A Hf atom (in C4H13HfN2; bonded to H and 2 N, and to 2 O of the surface) of the adsorbed product of the step O-Hf(NMe2)3* → O-HfH(NMe2)2* + MeN=CH2 (earlier: Hf(NMe2)4 binds at O-H and loses NMe2 as HNMe2) on (-111)-oriented monoclinic HfO2 after surface hydroxylation (2.3 × 10¹⁴ terminal and 2.3 × 10¹⁴ bridging OH groups/cm²) (adsorbate coverage of 0.76 per nm²) was studied in HSE06 ΔSCF on r2SCAN+rVV10 geometries (remark: its lab check passed, but had no case like this; its calibration, in a metal, may not carry over; the product may have lower forms; less sure for a transition metal in a compound), where its core-level Hf 4f7/2 binding energy (from the vacuum level of the adsorbate-free surface, calibrated to one measured line) equals 20.55 eV.